Calculated properties

Compound & Case & Theory & Remark & Effective phonon energy at charge +2, +2/+1 configuration coordinate [meV] & E(q = +1, R$_{eq}$ of q = +2) − E(q = +1, R$_{eq}$ of q = +1) [eV] & Huang–Rhys factor on the q = +1 potential energy surface, starting from the q = +2 structure & Effective phonon energy at charge +1, +2/+1 configuration coordinate [meV] & Emission FWHM at 0 K for electron capture in charge state +2 [eV] \\
\hline
baddeleyite-type hafnium oxide & strontium at the hafnium position, net magnetization 2 μB (q = +2), 1 μB (q = +1), metastable geometry for q = +2 & DD-r²SCAN & such values missed their lab check & 25 & 1.43 & 44 & 28 & 0.55 \\